First-principles data

The (100) surface of LaMnRuP2 (I-4m2) (4.0 Å film) was studied in PBEsol, where its net magnetic moment equals 0.40 μB per atom. the (101) tetragonal barium lead chloride BaPbCl4 surface (No. 123) (4.1 Å film) was studied in v2-sregTM, where its ionization potential equals 7.02 eV.